Computed values

## ordered Sn0.5Ge0.5S [P21/m, No. 11], wavelength: 670, thickness: 2500, diameter: 30, bias: 5, gap: HSE06, bands: semilocal
a photodiode's simulation (drift-diffusion, with HSE06's gap and AMSET on r²SCAN's bands) results
photodiode f_3dB: 3.75 GHz
quantum efficiency η at λ = 670 nm: 100 %
efficiency-bandwidth product: 3.75 GHz
J_sat: 564.3 A/cm²

## As2TeSe2 [C2/m]
a photodiode's simulation (drift-diffusion, with HSE06's gap and carriers and r²SCAN+rVV10's spectrum) results
photodiode f_3dB: 6.65 GHz
efficiency-bandwidth product: 5.98 GHz
J_sat: 2658.1 A/cm²
quantum efficiency η at λ = 980 nm: 90 %

## zincblende CdSe [F-43m, No. 216], wavelength: 630, thickness: 500, diameter: 5, bias: 0, gap: G0W0, bands: semilocal
a photodiode's simulation (drift-diffusion, with G0W0's gap and AMSET on r²SCAN's bands) results
photodiode f_3dB: 30.87 GHz
quantum efficiency η at λ = 630 nm: 92 %
efficiency-bandwidth product: 28.30 GHz
J_sat: 4437.4 A/cm²

## La2W2O9 [P-1, No. 2]
a photodiode's simulation (drift-diffusion, with HSE06's gap and AMSET on r²SCAN's bands) results
photodiode f_3dB: 0.44 GHz
efficiency-bandwidth product: 0.44 GHz
J_sat: 120.1 A/cm²
quantum efficiency η at λ = 213 nm: 100 %

## BiInSe3 [R3m, No. 160]
a photodiode's simulation (drift-diffusion, with HSE06's gap and carriers and r²SCAN+rVV10's spectrum) results
photodiode f_3dB: 3.07 GHz
efficiency-bandwidth product: 2.74 GHz
J_sat: 992.0 A/cm²
quantum efficiency η at λ = 980 nm: 89 %

## CaCeAs2 [R-3m, No. 166], wavelength: 850, thickness: 1500, diameter: 20, bias: 2, gap: HSE06, bands: hse06
a photodiode's simulation (drift-diffusion, with HSE06's gap and carriers and r²SCAN's spectrum) results
photodiode f_3dB: 0.11 GHz
quantum efficiency η at λ = 850 nm: 3 %
efficiency-bandwidth product: 0.00 GHz
J_sat: 30.2 A/cm²

## ordered ZnGa1.25Al0.75O4 [R-3m, No. 166], wavelength: 213, thickness: 1000, diameter: 30, bias: 2, gap: HSE06, bands: semilocal
a photodiode's simulation (drift-diffusion, with HSE06's gap and AMSET on r²SCAN's bands) results
photodiode f_3dB: 30.56 GHz
quantum efficiency η at λ = 213 nm: 100 %
efficiency-bandwidth product: 30.56 GHz
J_sat: 4452.5 A/cm²

## Rb2PbCdBr4Cl2 [P21/c, No. 14], wavelength: 266, thickness: 1200, diameter: 40, bias: 3, gap: HSE06, bands: semilocal
a photodiode's simulation (drift-diffusion, with HSE06's gap and AMSET on r²SCAN's bands) results
photodiode f_3dB: 1.54 GHz
quantum efficiency η at λ = 266 nm: 100 %
efficiency-bandwidth product: 1.54 GHz
J_sat: 160.0 A/cm²

## ordered inverse spinel MgIn2O4 [P4122, No. 91], wavelength: 266, thickness: 1200, diameter: 40, bias: 3, gap: HSE06, bands: semilocal
a photodiode's simulation (drift-diffusion, with HSE06's gap and AMSET on r²SCAN's bands) results
photodiode f_3dB: 19.21 GHz
quantum efficiency η at λ = 266 nm: 100 %
efficiency-bandwidth product: 19.21 GHz
J_sat: 1838.4 A/cm²

## SiS2 [P42/nmc, No. 137], wavelength: 248, thickness: 2000, diameter: 50, bias: 3, gap: HSE06, bands: semilocal
a photodiode's simulation (drift-diffusion, with HSE06's gap and AMSET on r²SCAN's bands) results
photodiode f_3dB: 5.58 GHz
quantum efficiency η at λ = 248 nm: 96 %
efficiency-bandwidth product: 5.38 GHz
J_sat: 477.7 A/cm²

## ordered Hg0.75Cd0.25Br2 [R-3m, No. 166], wavelength: 355, thickness: 2000, diameter: 50, bias: 3, gap: HSE06, bands: semilocal
a photodiode's simulation (drift-diffusion, with HSE06's gap and AMSET on r²SCAN's bands) results
photodiode f_3dB: 1.57 GHz
quantum efficiency η at λ = 355 nm: 100 %
efficiency-bandwidth product: 1.57 GHz
J_sat: 109.6 A/cm²

## chalcopyrite MgSiAs2
a photodiode's simulation (drift-diffusion, with HSE06's gap and carriers and r²SCAN's spectrum) results
remark: for evenly absorbed light, since the calculation absorbs none
photodiode f_3dB: 67.40 GHz
J_sat: 29238.3 A/cm²

## Ruddlesden-Popper Ba2SnO4 [I4/mmm, No. 139], wavelength: 193, thickness: 2000, diameter: 80, bias: 5, gap: HSE06, bands: semilocal
a photodiode's simulation (drift-diffusion, with HSE06's gap and AMSET on r²SCAN's bands) results
photodiode f_3dB: 3.80 GHz
quantum efficiency η at λ = 193 nm: 100 %
efficiency-bandwidth product: 3.80 GHz
J_sat: 463.2 A/cm²

## cubic HfO2 [Fm-3m], wavelength: 213, thickness: 1200, diameter: 40, bias: 3, gap: HSE06, bands: semilocal
a photodiode's simulation (drift-diffusion, with HSE06's gap and AMSET on r²SCAN's bands) results
photodiode f_3dB: 7.73 GHz
quantum efficiency η at λ = 213 nm: 9 %
efficiency-bandwidth product: 0.70 GHz
J_sat: 4880.4 A/cm²

## ordered Ba0.8Sr0.2O [I4/mmm, No. 139], wavelength: 248, thickness: 2000, diameter: 80, bias: 5, gap: HSE06, bands: semilocal
a photodiode's simulation (drift-diffusion, with HSE06's gap and AMSET on r²SCAN's bands) results
photodiode f_3dB: 1.55 GHz
quantum efficiency η at λ = 248 nm: 100 %
efficiency-bandwidth product: 1.55 GHz
J_sat: 502.1 A/cm²

## ferroelectric BaAl2O4, wavelength: 193, thickness: 2000, diameter: 50, bias: 3, gap: HSE06, bands: semilocal
a photodiode's simulation (drift-diffusion, with HSE06's gap and AMSET on r²SCAN's bands) results
remark: without piezoelectric scattering
photodiode f_3dB: 0.06 GHz
efficiency-bandwidth product: 0.02 GHz
J_sat: 16.1 A/cm²